rhombohedral ordered Cs0.75Rb1.25O (R3m) was studied in SevenNet-0 (machine-learned potential) (remark: doubtful: it relaxed to a cell whose proportions differ from the given one's by over 8%), where its energy measured from that of the Cm ordering with an unlike-pair fraction of 58% equals -0.683 meV atom⁻¹.